First-principles data

compound; symmetry; case; theory; IP [eV]
Sr2Bi2O5; Pnma; (100) surface; DFT (r2SCAN); 5.2